Calculated properties

compound & space group & system & theory & surface energy per unit area [J/m²] & expt. \\
\hline
Sc2Sb(100) slab & P4/nmm & outermost layer Sc2Sb, subsurface Sc2Sb & r2SCAN meta-GGA & 1.2 & - \\
Al4CuIrBa2(010) slab & Amm2 & outermost layer Al4CuIrBa2, subsurface Al4CuIrBa2 & r2SCAN meta-GGA & 1.2 & - \\
Al9IrBa(11-20) slab & P63/mmc & outermost layer Al, subsurface 2 Al & r2SCAN meta-GGA & 1.0 & - \\
IrBa4O6(02-21) slab & R-3c & outermost layer a half-occupied layer of Ba2Ir, subsurface O & r2SCAN meta-GGA & 0.8 & - \\
Gd2Au5Al10Si2 & I4/mmm & (101) surface, ending in Al over Au and Si & r2SCAN meta-GGA & 1.2 & - \\
C2H4LiO5P(021) slab & P21/c & outermost layer a half-occupied layer of H, subsurface LiO & r2SCAN+rVV10 & 0.4 & - \\
Al2Ga3Ca3(100) slab & Cmcm & outermost layer Al2Ga3Ca3, subsurface Al2Ga3Ca3 & r2SCAN meta-GGA & 1.0 & - \\
Al4CdO7(110) slab & C2/c & outermost layer O, subsurface Al & r2SCAN meta-GGA & 1.6 & - \\
Sn2Zn2Sr(100) slab & P21/m & outermost layer Zn, subsurface SrZnSn & r2SCAN meta-GGA & 0.6 & - \\
Rb2C6O4Br2·2H2O(11-1) slab & P21/c & outermost layer Br (out of BrH), subsurface a half-occupied layer of Rb2O2, H (out of BrH) and OH & r2SCAN+rVV10 & 0.3 & - \\
W2CuYbO8(011) slab & P2/c & outermost layer O (out of CuO), subsurface a half-occupied layer of O, Cu (out of CuO) and W & r2SCAN meta-GGA & 0.7 & - \\
Au2La5(110) slab & C2/c & outermost layer La, subsurface Au & r2SCAN meta-GGA & 0.9 & - \\
rhombohedral gadolinium oxyfluoride(0001) slab & - & outermost layer F, subsurface Gd & r2SCAN meta-GGA & 0.5 & - \\
AgCd2GaSe4 & I-42m & (101) surface, ending in half a plane of Ag over Se & r2SCAN+rVV10 & 0.5 & - \\
NbInF6(110) slab & Fm-3m & outermost layer 2 F, subsurface InNbF2 & r2SCAN meta-GGA & 0.1 & - \\
TbZn & Pm-3m & (111) surface, ending in half a plane of Zn over Tb & r2SCAN meta-GGA & 1.2 & - \\
GaAuBa(100) slab & P213 & outermost layer Au, subsurface Ba & r2SCAN meta-GGA & 0.8 & - \\
CoMnP(210) slab & Pnma & outermost layer P, subsurface Mn & r2SCAN meta-GGA & 1.6 & - \\
VCaO3(010) slab & P-1 & outermost layer O, subsurface Ca & r2SCAN+U & 1.0 & - \\
α-Sn & Fd-3m & (111) surface, ending in Sn over Sn & r2SCAN meta-GGA & 0.8 & Sn (I41/amd): mean surface energy 0.68 J/m² (polycrystal) \\
rubidium auride (RbAu) & Pm-3m & (211)-oriented surface, outermost layer RbAu, subsurface RbAu & r2SCAN meta-GGA & 0.2 & - \\
OsY6I10(001) slab & P-1 & outermost layer I, subsurface I and I & r2SCAN+rVV10 & 0.2 & - \\
AuCdCsS2(111) slab & Cmme & outermost layer a half-occupied layer of Au, subsurface Cs & r2SCAN+rVV10 & 0.6 & - \\
ordered SrSe0.2S0.8(31-2) slab & C2/m & outermost layer Sr5SeS4, subsurface Sr5SeS4 & r2SCAN+rVV10 & 0.6 & - \\